{"formula": "Lu2NO", "sg": "R-3m", "xc": "r2SCAN", "N(E) within ~0.4 eV of E_F [states/eV per atom]": 0.218}
{"formula": "TiPdGe", "sg": "Pnma", "xc": "LDA", "N(E) within ~0.4 eV of E_F [states/eV per atom]": 0.493}
{"formula": "Zr3Bi2Sb", "sg": "Cmcm, No. 63", "xc": "PBEsol", "N(E) within ~0.4 eV of E_F [states/eV per atom]": 0.612, "polycrystalline shear modulus in the Voigt-Reuss-Hill approximation [GPa]": 60.29, "E_Hill [GPa]": 150.3, "Poisson's ratio (Voigt–Reuss–Hill average)": 0.246, "longitudinal sound speed in the polycrystalline material [km s⁻¹]": 4.361, "transverse sound velocity v_t of the polycrystalline aggregate [km s⁻¹]": 2.531}
{"formula": "YZnAl", "sg": "P63/mmc", "case": "on the lattice of YZnSn", "xc": "r2SCAN+SOC", "N(E) within ~0.4 eV of E_F [states/eV per atom]": 0.601}